Within GFN1-xTB (tight binding), tetragonal SnSiGe$_2$ in P-4m2, tetragonal (uniaxial strain ∥ [001]: +3.6%) is found to have a softest optical mode frequency at q = 0 (negative if unstable) of 31.88 cm⁻¹.